{"compound": "ZrPd5Pt6", "space_group": "No. 71", "method": "DFT-r2SCAN", "computed band gap Eg [eV]": 0.00}
{"compound": "La4IrPtSe2", "space_group": "No. 10", "method": "r²SCAN+rVV10", "computed band gap Eg [eV]": 0.00}
{"compound": "C12H9InO6", "space_group": "No. 26", "method": "DFT-HSE06", "computed band gap Eg [eV]": 3.20}
{"compound": "Cs2RbOCl", "space_group": "No. 63", "method": "DFT-HSE06", "computed band gap Eg [eV]": 2.45}
{"compound": "SrUS2F", "space_group": "P4/nmm", "method": "DFT-HSE06", "computed band gap Eg [eV]": 0.00}
{"compound": "CaNbRu", "space_group": "P4/nmm", "method": "DFT-r2SCAN", "computed band gap Eg [eV]": 0.00}
{"compound": "Hf6C3O2N", "space_group": "No. 12", "method": "DFT-r2SCAN", "computed band gap Eg [eV]": 0.00}
{"compound": "NaCrTiS4", "space_group": "Cm", "method": "DFT-HSE06", "computed band gap Eg [eV]": 1.15}
{"compound": "Rb4Cu3Br10", "space_group": "I4/mmm", "method": "DFT-HSE06", "computed band gap Eg [eV]": 0.00}
{"compound": "KFeAs", "space_group": "P4/nmm", "method": "r²SCAN+rVV10", "computed band gap Eg [eV]": 0.65}
{"compound": "C14H32I4P2Se2", "space_group": "No. 2", "method": "DFT-HSE06", "computed band gap Eg [eV]": 2.70}
{"compound": "FrLiMgSe2", "space_group": "No. 119", "method": "DFT-HSE06", "computed band gap Eg [eV]": 3.52}
{"compound": "C12H10BiCl3N2", "space_group": "No. 2", "method": "DFT-HSE06", "computed band gap Eg [eV]": 3.13}
{"compound": "K3CrS4", "space_group": "Fmm2", "method": "DFT-HSE06", "computed band gap Eg [eV]": 0.78}
{"compound": "GaOF", "space_group": "No. 14", "method": "DFT-HSE06", "computed band gap Eg [eV]": 4.95}
{"compound": "Zn2GeS4", "space_group": "No. 121", "method": "DFT-HSE06", "computed band gap Eg [eV]": 3.62}
{"compound": "SiAs4Te7", "space_group": "P-3m1", "method": "GW (G₀W₀@HSE06)", "computed band gap Eg [eV]": 0.35}
{"compound": "CaAgNiF6", "space_group": "No. 15", "method": "DFT-HSE06", "computed band gap Eg [eV]": 1.88}
{"compound": "Na7PaS6", "space_group": "No. 146", "method": "DFT-r2SCAN", "computed band gap Eg [eV]": 2.24}
{"compound": "P4O6 (phosphorus(III) oxide)", "space_group": "No. 11", "method": "DFT-HSE06", "computed band gap Eg [eV]": 4.82}
{"compound": "Gd5Ru2O12", "space_group": "No. 12", "method": "DFT-HSE06", "computed band gap Eg [eV]": 2.11}
{"compound": "Cu3Mn3Te2O16", "space_group": "No. 8", "method": "DFT-HSE06", "computed band gap Eg [eV]": 0.34}
{"compound": "Mg6PdAg5", "space_group": "No. 10", "method": "DFT-r2SCAN", "computed band gap Eg [eV]": 0.00}
{"compound": "Fr5H3I2", "space_group": "No. 12", "method": "r²SCAN+rVV10", "computed band gap Eg [eV]": 2.84}